Computed values

bare copper(111) versus amorphous HfO2, OH coverage 6.7 nm⁻², initial uptake of trichloro(cyclopentadienyl)hafnium after the inhibitor bis(dimethylamino)dimethylsilane (100 Pa; a layer with a one-molecule gap in each cell wherever it stays), precursor at 10 Pa by transition-state theory on optB88-vdW//r²SCAN+rVV10 (no better than guessing on published processes) (remark: r2SCAN+rVV10 missed its lab check on sticking probabilities; first steps on ideal surfaces, not a film's selectivity; one patch of a glass that a learned potential made; the limits are for a further step that takes 1 s or no time; this approach missed its lab check on selectivity; uptake on HfO2 may be too high) → lower limit of log10 of the uptake rate on Cu(111) over that on HfO2 (150 °C) -8.9, lower limit of log10 of the uptake rate on Cu(111) over that on HfO2 (250 °C) -10.6, lower limit of log10 of the uptake rate on Cu(111) over that on HfO2 (350 °C) -11.5, upper limit of log10 of the uptake rate on Cu(111) over that on HfO2 (150 °C) 0.0, upper limit of log10 of the uptake rate on Cu(111) over that on HfO2 (250 °C) -0.3, upper limit of log10 of the uptake rate on Cu(111) over that on HfO2 (350 °C) -0.6